{"formula": "a-InGaZnO4 model prepared by cooling at 3 K/ps", "case": "O atom (neighbours Ga at 1.83 Å (which has 4 O), In at 2.20 Å (5 O), In at 2.26 Å (6 O), In at 2.42 Å (6 O); 3.34 Å from the defect) at an O vacancy (charge +1; the missing O was bonded to 2 In and 1 Ga; nearest metals In at 2.0 Å, Ga at 2.0 Å, In at 2.1 Å, Ga at 3.3 Å and Zn at 3.5 Å)", "xc": "LAK on r2SCAN geometries", "remark": "not checked against measurements; a learned potential made the glass; it may ionize in a larger cell; this form is never the stable one in HSE06", "¹⁷O isotropic hfcc [MHz]": -50.5, "oxygen-17 principal hyperfine parameter A of smallest magnitude [MHz]": -41.8, "principal ¹⁷O HFCC (middle in magnitude) [MHz]": -41.9, "oxygen-17 principal hyperfine parameter A of largest magnitude [MHz]": -67.8}
{"formula": "Ga2O3 (amorphous)", "case": "O atom (neighbours Ga at 1.85 Å (which has 4 O), Ga at 1.88 Å (5 O), Ga at 2.12 Å (6 O); 2.18 Å from the defect) at an O vacancy (charge +1; the missing O was bonded to 4 Ga; nearest metals Ga at 1.7 Å, Ga at 2.1 Å, Ga at 2.2 Å, Ga at 2.3 Å and Ga at 3.3 Å)", "xc": "r²SCAN", "remark": "not checked against measurements; a learned potential made the glass; this form is never the stable one in HSE06", "¹⁷O isotropic hfcc [MHz]": -72.5, "oxygen-17 principal hyperfine parameter A of smallest magnitude [MHz]": -60.0, "principal ¹⁷O HFCC (middle in magnitude) [MHz]": -60.6, "oxygen-17 principal hyperfine parameter A of largest magnitude [MHz]": -96.8}
{"formula": "amorphous In-Ga-Zn oxide (In:Ga:Zn = 1:1:4)", "case": "O atom (neighbours Zn at 1.93 Å (which has 3 O), Zn at 1.96 Å (4 O), In at 2.08 Å (6 O), Zn at 2.25 Å (5 O); 3.24 Å from the defect) at an O vacancy (charge +1; the missing O was bonded to 4 Zn; nearest metals Zn at 1.9 Å, Zn at 1.9 Å, Zn at 2.7 Å, Zn at 2.7 Å and Zn at 3.4 Å)", "xc": "LAK on r2SCAN geometries", "remark": "not checked against measurements; a learned potential made the glass; it may ionize in a larger cell; this form is never the stable one in HSE06", "¹⁷O isotropic hfcc [MHz]": -31.0, "oxygen-17 principal hyperfine parameter A of smallest magnitude [MHz]": -24.0, "principal ¹⁷O HFCC (middle in magnitude) [MHz]": -24.4, "oxygen-17 principal hyperfine parameter A of largest magnitude [MHz]": -44.6}
{"formula": "amorphous phase of In-Ga-Zn-O with 1:1:2 cation stoichiometry", "case": "O atom (neighbours Zn at 1.95 Å (which has 4 O), In at 2.16 Å (5 O), In at 2.17 Å (5 O); 3.26 Å from the defect) at an O vacancy holding one H (charge 0; as H on metal; the missing O was bonded to 1 In, 1 Ga and 2 Zn; nearest metals In at 2.0 Å, In at 2.0 Å, Zn at 2.1 Å, Ga at 2.6 Å and Zn at 3.3 Å)", "xc": "HSE06 on r2SCAN geometries", "remark": "not checked against measurements; a learned potential made the glass; it may ionize in a larger cell; this form is never the stable one in HSE06", "¹⁷O isotropic hfcc [MHz]": -89.0, "oxygen-17 principal hyperfine parameter A of smallest magnitude [MHz]": -81.0, "principal ¹⁷O HFCC (middle in magnitude) [MHz]": -81.0, "oxygen-17 principal hyperfine parameter A of largest magnitude [MHz]": -106}
{"formula": "amorphous phase of In-Ga-Zn-O with 1:3:2 cation stoichiometry", "case": "O atom (neighbours Ga at 1.82 Å (which has 3 O), Zn at 2.01 Å (5 O), In at 2.18 Å (6 O), Zn at 2.47 Å (5 O); 2.62 Å from the defect) at an O vacancy holding two H (charge +1; as one H on metal and a hydroxyl; the missing O was bonded to 2 Ga and 2 Zn; nearest metals Zn at 1.7 Å, Ga at 1.9 Å, Ga at 2.3 Å, Zn at 2.5 Å and Ga at 3.4 Å)", "xc": "r²SCAN", "remark": "not checked against measurements; a learned potential made the glass; it may ionize in a larger cell; this form is never the stable one in HSE06", "¹⁷O isotropic hfcc [MHz]": -62.4, "oxygen-17 principal hyperfine parameter A of smallest magnitude [MHz]": -53.2, "principal ¹⁷O HFCC (middle in magnitude) [MHz]": -53.3, "oxygen-17 principal hyperfine parameter A of largest magnitude [MHz]": -80.7}
{"formula": "amorphous phase of In-Ga-Zn-O with 1:2:1 cation stoichiometry", "case": "O atom (neighbours Ga at 1.91 Å (which has 3 O), In at 2.16 Å (6 O), In at 2.26 Å (5 O); 2.95 Å from the defect) at an O vacancy (charge +1; the missing O was bonded to 1 In, 2 Ga and 1 Zn; nearest metals Ga at 1.8 Å, In at 1.9 Å, Ga at 2.5 Å, Zn at 2.6 Å and Ga at 3.8 Å)", "xc": "LAK on r2SCAN geometries", "remark": "not checked against measurements; a learned potential made the glass; this form is never the stable one in HSE06", "¹⁷O isotropic hfcc [MHz]": -56.4, "oxygen-17 principal hyperfine parameter A of smallest magnitude [MHz]": -42.9, "principal ¹⁷O HFCC (middle in magnitude) [MHz]": -43.3, "oxygen-17 principal hyperfine parameter A of largest magnitude [MHz]": -83.0}
{"formula": "amorphous phase of In-Ga-Zn-O with 1:3:6 cation stoichiometry", "case": "O atom (neighbours Ga at 1.86 Å (which has 3 O), Ga at 1.87 Å (4 O), Zn at 1.95 Å (5 O); 3.17 Å from the defect) at an O vacancy (charge +1; the missing O was bonded to 1 In, 1 Ga and 1 Zn; nearest metals Ga at 2.1 Å, In at 2.1 Å, Zn at 2.5 Å, Zn at 3.2 Å and Ga at 3.4 Å)", "xc": "r²SCAN", "remark": "not checked against measurements; a learned potential made the glass; this form is never the stable one in HSE06", "¹⁷O isotropic hfcc [MHz]": -55.6, "oxygen-17 principal hyperfine parameter A of smallest magnitude [MHz]": -49.1, "principal ¹⁷O HFCC (middle in magnitude) [MHz]": -49.4, "oxygen-17 principal hyperfine parameter A of largest magnitude [MHz]": -68.2}
{"formula": "gallium zinc oxide (amorphous, 2 Ga per 1 Zn)", "case": "O atom (neighbours Ga at 1.88 Å (which has 4 O), Ga at 1.91 Å (3 O), Ga at 1.94 Å (5 O); 2.55 Å from the defect) at an O vacancy (charge +1; the missing O was bonded to 2 Ga and 1 Zn; nearest metals Ga at 1.5 Å, Zn at 2.3 Å, Ga at 2.4 Å, Ga at 3.0 Å and Ga at 3.1 Å)", "xc": "r²SCAN", "remark": "not checked against measurements; a learned potential made the glass; this form is never the stable one in HSE06", "¹⁷O isotropic hfcc [MHz]": -89.0, "oxygen-17 principal hyperfine parameter A of smallest magnitude [MHz]": -76.0, "principal ¹⁷O HFCC (middle in magnitude) [MHz]": -76.0, "oxygen-17 principal hyperfine parameter A of largest magnitude [MHz]": -114}
{"formula": "amorphous Ga-Zn oxide (Ga:Zn = 1:1)", "case": "O atom (neighbours Ga at 1.83 Å (which has 4 O), Zn at 2.07 Å (4 O), Zn at 2.07 Å (4 O), Zn at 2.08 Å (3 O); 3.25 Å from the defect) at an O vacancy (charge +1; the missing O was bonded to 2 Ga and 1 Zn; nearest metals Ga at 1.5 Å, Ga at 2.0 Å, Zn at 2.1 Å, Ga at 3.3 Å and Ga at 3.4 Å)", "xc": "r²SCAN", "remark": "not checked against measurements; a learned potential made the glass; this form is never the stable one in HSE06", "¹⁷O isotropic hfcc [MHz]": -34.4, "oxygen-17 principal hyperfine parameter A of smallest magnitude [MHz]": -24.0, "principal ¹⁷O HFCC (middle in magnitude) [MHz]": -24.1, "oxygen-17 principal hyperfine parameter A of largest magnitude [MHz]": -55.2}
{"formula": "indium gallium oxide (amorphous, 1 In per 2 Ga)", "case": "O atom (neighbours Ga at 1.91 Å (which has 4 O), In at 2.18 Å (5 O), In at 2.27 Å (6 O), In at 2.42 Å (4 O); 3.4 Å from the defect) at an O vacancy (charge +1; the missing O was bonded to 1 In and 2 Ga; nearest metals In at 2.1 Å, Ga at 2.3 Å, Ga at 2.4 Å, In at 3.1 Å and Ga at 3.5 Å)", "xc": "LAK on r2SCAN geometries", "remark": "not checked against measurements; a learned potential made the glass; this form is never the stable one in HSE06", "¹⁷O isotropic hfcc [MHz]": -69.0, "oxygen-17 principal hyperfine parameter A of smallest magnitude [MHz]": -59.2, "principal ¹⁷O HFCC (middle in magnitude) [MHz]": -59.3, "oxygen-17 principal hyperfine parameter A of largest magnitude [MHz]": -88.4}
{"formula": "indium zinc oxide (amorphous, 1 In per 3 Zn)", "case": "O atom (neighbours Zn at 1.97 Å (which has 4 O), Zn at 2.05 Å (4 O), In at 2.15 Å (4 O), In at 2.21 Å (6 O); 3.51 Å from the defect) at an O vacancy (charge +1; the missing O was bonded to 1 In and 3 Zn; nearest metals In at 1.9 Å, Zn at 2.0 Å, Zn at 2.1 Å, Zn at 2.3 Å and Zn at 3.4 Å)", "xc": "LAK on r2SCAN geometries", "remark": "not checked against measurements; a learned potential made the glass; it may ionize in a larger cell; this form is never the stable one in HSE06", "¹⁷O isotropic hfcc [MHz]": -30.2, "oxygen-17 principal hyperfine parameter A of smallest magnitude [MHz]": -23.6, "principal ¹⁷O HFCC (middle in magnitude) [MHz]": -23.8, "oxygen-17 principal hyperfine parameter A of largest magnitude [MHz]": -43.3}
{"formula": "amorphous phase of In-Ga-Zn-O with 1:4:1 cation stoichiometry", "case": "O atom (neighbours Ga at 1.81 Å (which has 4 O), Ga at 1.84 Å (4 O), Ga at 2.27 Å (4 O); 2.72 Å from the defect) at an O vacancy holding one H (charge 0; as H on metal; the missing O was bonded to 2 Ga and 1 Zn; nearest metals Ga at 1.8 Å, Ga at 2.0 Å, Zn at 2.1 Å, Ga at 2.9 Å and Ga at 3.6 Å)", "xc": "LAK on r2SCAN geometries", "remark": "not checked against measurements; a learned potential made the glass; it may ionize in a larger cell; this form is never the stable one in HSE06", "¹⁷O isotropic hfcc [MHz]": -138, "oxygen-17 principal hyperfine parameter A of smallest magnitude [MHz]": -131, "principal ¹⁷O HFCC (middle in magnitude) [MHz]": -132, "oxygen-17 principal hyperfine parameter A of largest magnitude [MHz]": -151}